First-principles data

r²SCAN+rVV10 with HSE06 band edges run on cubic caesium hexachlorogermanate (Fm-3m), sulfur substitutional on chlorine finished: free-to-bound emission linewidth at room temperature (hole capture in charge state -1) = 0.46 eV
r2SCAN run on tetragonal tribarium silicate (I4/mcm), neutral barium vacancy, Wyckoff site 8h, x = 0.18, y = 0.68, z = 0, barium-rich growth finished: unrelaxed E_form = 8.42 eV
r²SCAN with HSE06 band edges run on monoclinic Cu2Ga2TeS3 (C2), magnesium substitutional on copper, in the growth regime where the defect forms most readily (remark: further charges may be stable) finished: defect formation energy of the +1 charge state for E_F at the valence band edge = -0.23 eV, defect formation energy of the -1 charge state for E_F at the valence band edge = 3.14 eV
r²SCAN+rVV10 run on monoclinic LiGa(NH2)4 (P2_1/c) finished: NN N–H separation = 1.02 Å, NN Ga–N separation = 1.92 Å, NN Li–N separation = 2.07 Å